{"compound": "amorphous InGaZnO_x (In/Ga/Zn molar ratio 2/1/2)", "system": "Zn atom (bonded to 4 O; 3.32 Å from the defect) at an O vacancy holding one H (charge +1; as H on metal; the missing O was bonded to 2 In and 2 Zn; nearest metals Zn at 1.8 Å, Zn at 1.9 Å, In at 2.2 Å, In at 2.6 Å and Ga at 3.4 Å)", "method": "r2SCAN", "remark": "such values missed their lab check; a learned potential made the glass", "⁶⁷Zn quadrupolar coupling constant C_Q [MHz]": 10.8, "electric-field-gradient (EFG) asymmetry η": 0.07}
{"compound": "hydrolytic Si–N scission by liquid H2O in a Si(NHSiH3)(NH2)2-NH2 cluster representing silicon nitride", "system": "3 further explicit waters, in pure water, associative path", "method": "LC-ωPBE-D3(BJ)/SMD//B3LYP-D4", "remark": "this method missed its lab check; ωB97M-V's Si-N barriers are far below those from measured etch rates", "Gibbs free energy barrier at 25 °C (largest rise from the reactants or any preceding minimum) [kJ/mol]": 74.9, "log10(k_Eyring/s⁻¹) per bond at 25 °C in pure water": -0.3}
{"compound": "gaseous Rh(OH)3⁻", "system": "anion of: trihydroxorhodium", "method": "ωB97M-V//ωB97X-D3(BJ)", "spin multiplicity of the ground state": 2}
{"compound": "isolated neutral Pt–Au atom pair", "system": "lowest electronic state found, classical scattering by the repulsive part of the potential, by centre-of-mass energy", "method": "scalar-relativistic ωB97M-V", "remark": "not checked against measurements", "MTCS at 100 eV [Å²]": 5.79, "MTCS at 300 eV [Å²]": 3.87, "MTCS at 1000 eV [Å²]": 2.31, "MTCS at 3000 eV [Å²]": 1.35}
{"compound": "amorphous ternary oxide containing indium and gallium in a mole ratio of 1 to 5", "system": "In atom (bonded to 5 O at 2.08 to 2.26 Å), defect-free, quenched sample 2", "method": "r2SCAN", "remark": "such values missed their lab check, which had only other elements; a learned potential made the glass", "¹¹⁵In quadrupole coupling C_Q (eQV_zz/h) [MHz]": 237, "electric-field-gradient (EFG) asymmetry η": 0.42}
{"compound": "TiO2 (anatase, 8 f.u. cell, 3 Te in place of Ti)", "system": "one quasi-random cell, stress-free, space group P1, the ideal anatase cell's axes a ≤ b", "method": "PBEsol on r2SCAN+rVV10 geometries", "remark": "this method missed its lab check; the anatase cell is partly reconstructed", "high-frequency dielectric constant along a": 5.78, "ε∞ along b": 5.70, "cc component of the high-frequency dielectric tensor ε∞": 6.15}
{"compound": "Si(110) surface with all other surface sites capped by H", "system": "reaction SiHCl3(g) → SiHCl2* + Cl* (dissociative adsorption) at two bonded surface atoms (bare Si and bare Si), 1.25 nm² cell", "method": "transition-state theory on HSE06-D3(BJ)//r2SCAN+rVV10", "remark": "r2SCAN+rVV10 missed its lab check on barriers", "log10(k/s⁻¹) from the adsorbed state at 800 °C": 10.9, "log10(k/s⁻¹) from the adsorbed state at 1000 °C": 11.0}
{"compound": "P21/c ZrO2 with 3.12% of the cations replaced by Ba, charge-balanced by O vacancies at 1.56% site concentration", "system": "clamped to the polar phase's (111) plane at +3% biaxial strain, in its own lowest orientation, one quasi-random Zr31BaO63 cell", "method": "HSE06 on r2SCAN+rVV10 geometries", "remark": "not checked against measurements", "total energy relative to the ferroelectric orthorhombic (Pca2_1) film [meV per formula unit]": -43.8}
{"compound": "the gas-phase ligand exchange TiBr4 + Al(CH3)3 → Ti(CH3)Br3 + Al(CH3)2Br", "method": "PW6B95-D3(BJ)//ωB97X-D3(BJ)", "remark": "not checked against measurements", "heat of reaction ΔH at 298 K [kJ/mol]": -11.1}
{"compound": "O-loss channel forming PH⁻ in DEA to gaseous P(O)H", "method": "PBE0-D3(BJ)//ωB97X-D3(BJ)", "remark": "not checked against measurements", "thermodynamic energy threshold E_thr at 0 K [eV]": 4.62}
{"compound": "rutile GeO2", "space_group": "No. 136", "system": "Sn dopant on a Ge site (SnGe), neutral", "method": "PBEsol", "on-site spring constant k_min of tin in the most compliant direction [eV/Å²]": 22.9, "on-site force constant of Sn along the intermediate principal axis [eV/Å²]": 28.5, "on-site spring constant k_max of tin in the direction of greatest stiffness [eV/Å²]": 41.9}
{"compound": "splitting of a free RuO4 molecule into neutral RuO3 and O fragments", "method": "PBE0-D3(BJ)//ωB97X-D3(BJ)", "remark": "not checked against measurements", "bond dissociation energy at 0 K [eV]": 3.77}
{"compound": "Si-substituted ZrO2 (monoclinic, P21/c) with a Si cation fraction of 6.25%", "system": "clamped to the polar phase's (001) plane at -1% biaxial strain, in its own lowest orientation, one quasi-random Zr30Si2O64 cell", "method": "LDA", "remark": "not checked against measurements; the monoclinic phase is strongly distorted", "smallest of the three pseudocubic lattice parameters [Å]": 4.954, "intermediate pseudocubic lattice parameter [Å]": 5.184, "length of the longest pseudocubic cell edge [Å]": 5.350}
{"compound": "gas-phase reaction Co(iPr-amd)2 → Co(CH3CH(CH3)NC(CH3)NCHCH3)(iPr-amd) + CH3", "system": "iPr-amd: N,N'-diisopropylacetamidinate", "method": "PBE0-D3(BJ)", "remark": "not checked against measurements; a ground state's spin is unsure", "ΔH_rxn at 298 K [kJ/mol]": 289.0, "molar reaction entropy at 298 K, 1 bar [J/(mol K)]": 144}
{"compound": "InGaZnO4 in a low-density amorphous state at 5.24 g/cm³", "system": "O atom (bonded to 1 In, 1 Ga and 1 Zn; 2.26 Å from the defect) at interstitial H (charge -1; as H on metal; nearest metals Ga at 1.6 Å, Ga at 1.8 Å, Ga at 2.6 Å, Zn at 2.7 Å and Zn at 3.4 Å)", "method": "HSE06 on r2SCAN geometries", "remark": "such values missed their lab check; a learned potential made the glass; usually not the lowest form at this charge", "¹⁷O QCC (C_Q) [MHz]": 5.19}
{"compound": "wurtzite AlN", "space_group": "No. 186", "system": "P dopant on a N site (PN), charge +1, 1 unpaired electron, no free-carrier scattering, 1e20 defects/cm³, averaged over directions", "method": "HSE06 (partly with r2SCAN force constants) + T-matrix and Boltzmann transport", "remark": "the same calculation in r2SCAN missed its lab check on dopants that give free carriers; the defect's scattering is probably a little low; leaves out scattering by the defect's spin or reorientation", "phononic thermal conductivity kph at 200 K [W/(m K)]": 183, "phononic thermal conductivity kph at 400 K [W/(m K)]": 99.2, "phononic thermal conductivity kph at 600 K [W/(m K)]": 72.0}